Cs2SiP2 in Ibam by GGA-PBE → formation energy -0.51 eV per atom
LaTh2SiN5 in I4/mcm, tetragonal by r²SCAN → formation energy -1.74 eV per atom
divanadium hydride in P4_2/m, tetragonal by r²SCAN → formation energy -0.10 eV per atom
Ag2Ta4O11 in C2, monoclinic by r²SCAN → formation energy -2.57 eV per atom
CuScO3 in R3c, rhombohedral by r²SCAN → formation energy -2.16 eV per atom
MoCrB4 in P-6m2 by r²SCAN → formation energy -0.24 eV per atom
LiLuSn in F-43m, cubic by r²SCAN → formation energy -0.44 eV per atom
chromium(III) tantalate in Cmmm, orthorhombic by GGA-PBE → formation energy -2.44 eV per atom